Computed values

| crystal | system | functional | remark | isotropic ¹¹B hyperfine coupling constant [MHz] | ¹¹B anisotropic hyperfine constant b (A∥ = a + 2b) [MHz] |
|---|---|---|---|---|---|
| c-boron nitride | H interstitial paired with an O atom occupying a N lattice site ($\mathrm{H_{i}}$–$\mathrm{O_{N}}$), charge +1, spin 1/2, about C3v symmetry, nucleus: B with 1 H at 1.22 Å and 3 N at 1.51 Å, 1.22 Å from the atom with the most spin | r2SCAN on HSE06 geometries | this charge is never the stable one; in a test radical the isotropic part was over 25% off the all-electron value | 93.5 | 42.5 |